Simulation summary

r2SCAN gives Y2ZrO5 [Cmcm] a lowest optical phonon at the zone centre (negative if imaginary) of -104.3 cm⁻¹, a mean electronic relative permittivity of 4.150 and a long-wavelength refractive index (mean over directions) of 2.037.

rVV10 gives monoclinic Sb₄S₄I₃Cl [Cm, No. 8] a volume of 31 Å³/atom.

WC predicts that rhombohedral NaLuPoTe [R3m, No. 160] (1 + 1 superlattice) has a hole mass (harmonic mean over directions) of 0.233 m_e.

HSE06 predicts that rhombohedral TiNbC [R-3m, No. 166] has a calculated band gap of 0.0 eV.

r2SCAN gives tetragonal LiCdPTe₄ [I-4, No. 82] a hole mass (harmonic mean over directions) of 0.587 m_e.

HISS gives tetragonal In₂SbTe [P4/mmm, No. 123] a calculated band gap of 0.0 eV.

PBEsol gives cubic SnPtGe [F-43m, No. 216] a volume of 20 Å³/atom.

PBEsol gives HfInSe [P4/nmm] a resistivity times mean free path, ρλ (along c) of 48.81 10⁻¹⁶ Ω m².

PET-OMat-S (machine-learned potential) predicts that C15 NbCr₂ (-0.8% uniaxial strain along [001]) (remark: without LO-TO splitting) has a top optical phonon of 392 cm-1.

HSE06 predicts that monoclinic PbTi₄O₉ [C2, No. 5] has a calculated band gap of 4.3 eV.

r2SCAN gives hexagonal PbAgBi [P6₃mc, No. 186] a calculated band gap of 0.0 eV.

MS-PBEl predicts that tetragonal NbRu₂Pt [P4/mmm, No. 123] (+2.25% shear strain between [100] and [001]) has a density of states within about 0.2 eV of the Fermi level of 0.680 states/eV per atom, a mean Fermi velocity of 4.837 10⁵ m/s, an energy relative to the unstrained cell of 5.380 meV/atom and a shear stress of 5.256 GPa.

PET-OMat-S (machine-learned potential) predicts that Pd2Cd5Cu [Cmmm] (remark: doubtful: it relaxed to a cell whose proportions differ from the given one's by over 8%) has a bulk modulus of 89 GPa.

BEEF-vdW predicts that tetragonal LuInV₂O₈ [I-4, No. 82] has a bulk modulus of 136 GPa.

r2SCAN gives orthorhombic TiAg₄Al [Cmmm, No. 65] (remark: without LO-TO splitting) a top optical phonon of 244 cm-1.

PBEsol gives rhombohedral ordered ScSe₀.₅Te₀.₅ [R-3m, No. 166] a calculated band gap of 0.0 eV.